the gas-phase protolysis MoF6 + CH3SH → Mo(CH3S)F5 + HF by ωB97X-D3(BJ) → R_Mo–F (reacting bond in reactant 1) 1.82 Å, Mo–F Mayer bond order in the first reactant (reacting bond) 0.97, Mo partial charge in the first reactant (Hirshfeld scheme) 1.15 e, bond distance d(H–S) (reactant 2, reacting bond) 1.34 Å, MBO of the reacting H–S bond in reactant 2 0.98